Calculated properties

crystal; space group; method; Ca-3d N(EF) per eV per Ca atom; Ir-5d N(EF) per eV per Ir atom; Si-3p N(EF) per eV per Si atom
Ca3IrSi3; Cmcm; r2SCAN; 0.31; 0.50; 0.38